Calculated properties

Compound  Space group  System  Theory  Remark  Result
WSi2  -  step along [1-11] on the (110) surface, C11b structure, unreconstructed, one layer high, from the vicinal (4 3 -1) surface with terraces 13.7 Å wide, lowest-energy edge termination in PBEsol at midway chemical potentials, whose least coordinated atom is Si with 5 neighbours, stoichiometric, mean over the Si atoms with 8 neighbours within 3.13 Å  PBEsol  -  displacement u_⊥ from the bulk lattice site (normal to the vicinal plane, positive outwards) 0.02 Å; mean signed deviation of bond lengths from their bulk values 0.1 %
IrO2  P42/mnm  (110) surface, rutile-type structure, 15.9 Å slab, relaxed in the 1×1 cell, cut between atomic planes 0.74 Å apart, with O outermost on both sides, for the outermost O atom  r²SCAN  may be of another magnetic state  z − z_bulk (z along the outward surface normal) -0.02 Å; lateral displacement relative to the bulk-terminated position 0.00 Å; net Bader charge -0.80 e; shortest O-Ir interatomic distance 1.964 Å
(10-11)-oriented TaN surface  P-6m2  WC-type structure, relaxed 1×1 slab of 17.2 Å, cut between atomic planes spaced 1.59 Å, one face ending in Ta and the other in N, N-terminated face, Ta atom 2.13 Å deeper than the outermost atom  r²SCAN  r2SCAN probably overstates the clean faces' magnetism  z − z_bulk (z along the outward surface normal) 0.01 Å; lateral displacement relative to the bulk-terminated position 0.01 Å; net Bader charge 1.74 e; shortest Ta-N interatomic distance 2.14 Å; local magnetic moment 0.00 μ_B
Ir  Fm-3m  step running along the [001] direction on the (110) facet, 6-fold coordinated Ir atom (neighbors within 3.25 Å) on the stepped (430) surface with 9.5 Å wide terraces and unreconstructed single-layer steps  PBEsol  -  displacement u_⊥ from the bulk lattice site (normal to the vicinal plane, positive outwards) -0.17 Å; mean signed deviation of bond lengths from their bulk values -3.2 %; mean energy of the filled d states (E_F set to zero) -2.73 eV
(001)-oriented ZrO2 surface  P4_2/nmc  tetragonal structure, 15.7 Å slab, relaxed in the 1×1 cell, cut between atomic planes 0.56 Å apart, with O outermost on both sides, for the O atom 1.87 Å below the outermost atom  r²SCAN  -  z − z_bulk (z along the outward surface normal) 0.16 Å; lateral displacement relative to the bulk-terminated position 0.00 Å; net Bader charge -1.34 e; shortest O-Zr interatomic distance 2.026 Å
Ti2AlC  P63/mmc  (11-20) surface, MAX-phase structure, 12.2 Å slab, relaxed in the 1×1 cell, cut between atomic planes 1.53 Å apart, with Ti, Al and C outermost on both sides, for the C atom 0.04 Å below the outermost atom  r²SCAN  may depend on the slab's thickness; r2SCAN probably overstates the clean faces' magnetism  z − z_bulk (z along the outward surface normal) -0.07 Å; lateral displacement relative to the bulk-terminated position 0.00 Å; net Bader charge -1.75 e; shortest C-Ti interatomic distance 2.002 Å; local magnetic moment 0.02 μ_B
Mo  Im-3m  step kink (step edge ∥ [-111]) on the (211) surface, unreconstructed, from vicinal (15 5 8), kink spacing 8.1 Å, terrace width 10.6 Å, averaged over Mo atoms with coordination number 8 (cutoff 3.25 Å)  PBEsol  -  displacement u_⊥ from the bulk lattice site (normal to the vicinal plane, positive outwards) -0.18 Å; mean signed deviation of bond lengths from their bulk values -2.9 %; mean energy of the filled d states (E_F set to zero) -2.19 eV
(110)-oriented HfSi2 surface  Cmcm  C49 structure, axes c < a < b, 17.7 Å slab, relaxed in the 1×1 cell, cut between atomic planes 0.70 Å apart, with Si outermost on both sides, on one of the slab's two faces, for the Si atom 1.61 Å below the outermost atom  r²SCAN  r2SCAN probably overstates the clean faces' magnetism; may depend on the slab's thickness; the slab may have begun to change phase, so it may depend on the thickness  z − z_bulk (z along the outward surface normal) 0.08 Å; lateral displacement relative to the bulk-terminated position 0.01 Å; net Bader charge -0.60 e; closest Si–Si separation 2.464 Å; local magnetic moment 0.00 μ_B